Computed values

RPBE on r2SCAN geometries run on single Ta vacancy in amorphous Ta36Si14N50, averaged over sites (remark: not checked against measurements; a learned potential made the glass; only 1 site gave a value; sites were chosen for an easy hop of the host's atom) finished: activation barrier for an adjacent Ta atom to fill the vacancy = 1.01 eV